{"compound": "rhombohedral GaNb2V3", "space_group": "R-3m, no. 166", "method": "r2SCAN meta-GGA", "net spin moment [μB/atom]": 0.00}
{"compound": "PaSe", "space_group": "C2/m", "method": "r2SCAN meta-GGA", "maximum local magnetic moment [Bohr magnetons]": 1.12, "magnetisation μ0M [T]": 0.00, "spin polarization ratio at the Fermi energy (absolute value) [%]": 0.0}
{"compound": "orthorhombic Cl6MgZn2", "space_group": "I212121, no. 24", "method": "HSE06 hybrid DFT", "theoretical VBM–CBM gap [eV]": 5.77}
{"compound": "SrZnSnSe4", "space_group": "Ama2", "method": "r2SCAN+rVV10", "volumetric mass density [g cm⁻³]": 5.03, "E_compound − E_competing phases [meV/atom]": 14, "cohesive energy Ec [eV atom⁻¹]": 3.65, "expt.": "SrZnSnSe4 (orthorhombic): density = 5.009 g/cm³ (X-ray density)"}
{"compound": "tetragonal As2Co2Li", "space_group": "I4/mmm, no. 139", "method": "r2SCAN meta-GGA", "volumetric mass density [g cm⁻³]": 6.16, "E_compound − E_competing phases [meV/atom]": 69, "cohesive energy Ec [eV atom⁻¹]": 3.64, "N(EF) [per eV per atom]": 0.44}
{"compound": "half-Heusler IrSbTi", "space_group": "F-43m, no. 216", "method": "r2SCAN+rVV10", "remark": "without LO-TO splitting", "highest-frequency Γ mode without LO–TO splitting [cm^-1]": 234}
{"compound": "tetragonal LuO4Pa", "space_group": "P4/mmm, no. 123", "method": "r2SCAN meta-GGA", "volume [Å³/atom]": 12.5}
{"compound": "tetragonal AlLiO4Si", "space_group": "I-4, no. 82", "method": "HSE06 hybrid DFT", "theoretical smallest direct gap [eV]": 7.56, "volumetric mass density [g cm⁻³]": 2.58, "E_compound − E_competing phases [meV/atom]": 47, "expt.": "AlLiO4Si (low eucryptite): density = 2.63 g/cm³"}